- RuUSi (101) in Pnma, orthorhombic: r2SCAN surface energy 1.46 J/m2